First-principles data

Ge(100)-(2×1), with one H on each dimer atom, reaction Ge-H* + BCl3 → Ge-BCl2* + HCl, 1.28 nm² cell, gas at 10 Pa; transition-state theory on rev-vdW-DF2//r²SCAN+rVV10 (remark: this method missed its lab check on sticking probabilities; with estimated vibrations); log10 of the first-order rate constant for reaction of the adsorbed species, in s⁻¹, at 250 °C: 0.4
SiH3(NEt2) adsorbed on hydroxylated monoclinic ZrO2(-111), with 4.5 bridging OH per nm², undissociated, 0.75 molecules/nm²; rev-vdW-DF2//r²SCAN+rVV10 (remark: not checked against measurements; a bond of the surface opens); E_ad (negative values indicate attraction to the surface): -1.48 eV
parallel-stacked bilayer BN (Ab Bc registry), ε_biaxial = +4%, registry given bottom first, anions in caps; optB86b-vdW (remark: not checked against measurements); ΔV (top vacuum − bottom vacuum): 170.8 mV; ω_shear (rigid layers): 37.9 1/cm; ω_LBM (rigid layers): 87.8 1/cm; V_top − V_bottom (mean electrostatic potential at each layer's atoms): 165.6 mV
AlH(acac)/Rh(111) adsorption system, acac: acetylacetonate; optB88-vdW//rev-vdW-DF2 (remark: the same calculation in rev-vdW-DF2 missed its lab check); energy of formation from Al(s), CH₄(g), H₂O(g) and H₂(g): 0.91 eV
W at the [1-10] Σ19 (116) symmetric tilt grain boundary in bcc Mo, one solute per 0.61 nm² of GB, occupying the Mo site that is most compressed; r²SCAN (remark: this method missed its lab check); energy of the segregated solute minus that of the solute on a substitutional site in bulk Mo: 0.11 eV
non-crystalline In–Ga–Zn oxide with [In]:[Ga]:[Zn] = 1:1:4, Zn atom (bonded to 4 O; 3.59 Å from the defect) at an O vacancy holding one H (charge +1; as H on metal; the missing O was bonded to 4 Zn; nearest metals Zn at 2.1 Å, Zn at 2.3 Å, Zn at 2.4 Å, Zn at 2.6 Å and Zn at 3.3 Å); HSE06 on r²SCAN geometries (remark: such values missed their lab check; a learned potential made the glass; includes a lasting rearrangement of the glass); electric quadrupole interaction constant C_Q(⁶⁷Zn): -23.3 MHz
reaction Al(Me-amd)* → Al* + Me-amd* on Al-terminated θ-CuAl2(001) precovered with 10.9 Al per nm², 1.46 nm² cell, Me-amd: N,N'-dimethylacetamidinate; r²SCAN+rVV10//rev-vdW-DF2 (remark: this method puts whole depositions too far uphill; the surface itself rearranges; an adsorbed state may be short-lived); reaction energy relative to isolated adsorbed species, without coadsorbate interactions: -0.03 eV
dried amorphous SiO2, with strained, exposed Si and 1.4 free OH per nm², surface O atom (bonded to H and Si; donating an H bond to S; 1.3 Å below the adsorbate-free surface's top heavy atom) beside reacted EtSH (split into C2H5S (on Si) and H (on O)), coverage 0.69 per nm²; PBEsol ΔSCF on r²SCAN+rVV10 geometries (remark: its lab check passed, but had no case like this; one small patch, and a learned potential made the glass; the surface is metastable, as it has a lower form; other products may be lower); O 1s core ionization energy (relative to the vacuum level of the surface with no adsorbate, calibrated using one experimental peak): 537.60 eV; O 1s core-level shift with respect to the substrate line: -0.58 eV